Calculated properties

TASK predicts that a C vacancy near the interface of SiO2 on 4H-SiC(1-100) (5.6 Å inside the 4H-SiC as measured from interface 1, site with 4 bonds to Si) (remark: one site in one model; shallow levels aren't counted) has a stable charge with the Fermi level at the VBM of 4H-SiC of 2 e and a stable charge with the Fermi level at the CBM of 4H-SiC of -4 e.

PBEsol predicts that perovskite CaTiO3 with 1 Y for Ti and 1 interstitial H in 8 formula units (lowest arrangement found, stress-free, space group P1, pseudocubic axes a ≤ b ≤ c, single domain at 0 K and fixed strain) (remark: the same calculation in r2SCAN+rVV10 missed its lab check; the cell is polar, so this may be a frozen ferroelectric's response; r2SCAN+rVV10 overestimates undoped CaTiO3's permittivity) has a lowest principal static permittivity of 34.0, a middle principal static permittivity of 53.9 and a highest principal static permittivity of 125.

r2SCAN+rVV10 predicts that the etch step (*Si)3Si(CH3) + HF(g) + H2O(g) → (*Si)2SiF(CH3) + *SiH + H2O(g) (HF breaking the Si-Si back bond, with H2O as the proton's relay) on Si(111), with one CH3 on each top Si atom (1.15 nm² cell) has a length of the new Si-F bond in the product of 1.65 Å and a length of the new Si-H bond in the product of 1.50 Å.

r2SCAN+rVV10 gives the etch reaction 1/2 Cu2O(s) + CH3COOH(g) → Cu(CH3COO)(g) + 0.5 H2O(g) of periodic bulk crystal of Cu2O [Pn-3m] an overall reaction energy per atom removed of 2.69 eV.